DFT results

Calculations on CrLi<sub>8</sub>MnO<sub>8</sub>P<sub>4</sub> (P-4, #81) with HSE06 yield a calculated min. direct gap of 1.45 eV, a volumetric mass density of 2.65 g/cm3 and a decomposition energy (negative if stable) of 53 meV/atom.